Calculated properties

| Formula | Space group | Theory | Remark | top zone-centre optical mode [cm-1] |
|---|---|---|---|---|
| SrGeTeO$_6$ | No. 149 | HSE06 | without LO-TO splitting | 737 |
| CrO$_3$ | No. 40 | r2SCAN | without LO-TO splitting | 1070 |
| Ca$_2$Zr$_3$O$_8$ | No. 12 | r2SCAN | without LO-TO splitting | 644 |
| Zr$_3$SnO$_8$ | No. 2 | r2SCAN | without LO-TO splitting | 772 |